DFT-PBEsol run on Sc2InTe in R3m, fixed Sc2InSe cell finished: average nearest-neighbour interatomic distance = 2.801 Å, mean distance between the tellurium site and the 6 closest atoms = 2.766 Å
r2SCAN+D3(BJ) run on Zr3Te5Se in R3, on the lattice of Pt3Te5Se finished: average nearest-neighbour interatomic distance = 2.705 Å, mean distance between the zirconium site and the 6 closest atoms = 2.764 Å
DFT-r2SCAN run on LaNiAl4Ge2 in R-3m, (0001) plane strained biaxially by +2%, remaining dimensions unchanged finished: average nearest-neighbour interatomic distance = 2.566 Å, minimum first-shell coordination distance d_min of Ge = 2.615 Å, d_max from Ge to its first coordination shell = 3.104 Å
DFT-PBEsol run on Zr2AuAg in P4/mmm, fixed Zr2AuZn cell finished: average nearest-neighbour interatomic distance = 2.909 Å, mean distance between the silver site and the 12 closest atoms = 2.982 Å
DFT-r2SCAN run on TiIn in Pmma, on the lattice of TiAl finished: average nearest-neighbour interatomic distance = 2.759 Å, mean distance between the indium site and the 12 closest atoms = 2.836 Å
DFT-r2SCAN run on In4AsPBi2 in I-4, (001) plane strained biaxially by +1.5%, remaining dimensions unchanged finished: average nearest-neighbour interatomic distance = 2.703 Å, minimum first-shell coordination distance d_min of P = 2.614 Å, d_max from P to its first coordination shell = 2.614 Å
DFT-HSE06 run on MgCd4Se5 in R3m, (0001) plane strained biaxially by +2.4%, remaining dimensions unchanged finished: average nearest-neighbour interatomic distance = 2.670 Å, minimum first-shell coordination distance d_min of Se = 2.606 Å, d_max from Se to its first coordination shell = 2.701 Å
r2SCAN+D3(BJ) run on Sn3SSe5 in R3, +1.2% shear strain between [1-100] and [11-20] finished: average nearest-neighbour interatomic distance = 2.650 Å, minimum first-shell coordination distance d_min of Se = 2.685 Å, d_max from Se to its first coordination shell = 2.723 Å
DFT-r2SCAN run on Cs2NaCdF6 in Fm-3m, +3.6% biaxial strain in the (001) plane, other dimensions held finished: average nearest-neighbour interatomic distance = 2.388 Å, minimum first-shell coordination distance d_min of Cs = 3.213 Å, d_max from Cs to its first coordination shell = 3.267 Å
DFT-r2SCAN run on Rb2Pt in Fm-3m, fixed Cs2Pt cell finished: average nearest-neighbour interatomic distance = 3.530 Å, mean distance between the rubidium site and the 4 closest atoms = 3.530 Å
DFT-r2SCAN run on ScIr3 in Pm-3m, fixed TiIr3 cell finished: average nearest-neighbour interatomic distance = 2.723 Å, mean distance between the scandium site and the 12 closest atoms = 2.723 Å
DFT-PBEsol run on MgSn3O4 in Cmcm, fixed MgZn3O4 cell finished: average nearest-neighbour interatomic distance = 1.918 Å, mean distance between the tin site and the 4 closest atoms = 2.199 Å
DFT-r2SCAN run on W2IrCo in I4/mmm, fixed W2IrRh cell finished: average nearest-neighbour interatomic distance = 2.750 Å, mean distance between the cobalt site and the 12 closest atoms = 2.753 Å
DFT-r2SCAN run on Sc3Hf2AlRh6 in Immm, -3.6% biaxial strain in the (010) plane, other dimensions held finished: average nearest-neighbour interatomic distance = 2.659 Å, minimum first-shell coordination distance d_min of Al = 2.667 Å, d_max from Al to its first coordination shell = 2.694 Å
DFT-PBEsol run on NbTiCN in P2/m, on the lattice of VTiCN finished: average nearest-neighbour interatomic distance = 2.064 Å, mean distance between the niobium site and the 6 closest atoms = 2.121 Å
DFT-r2SCAN run on Ni2Ge in P63/mmc, +2% biaxial strain in the (0001) plane, other dimensions held finished: average nearest-neighbour interatomic distance = 2.401 Å, minimum first-shell coordination distance d_min of Ge = 2.344 Å, d_max from Ge to its first coordination shell = 2.660 Å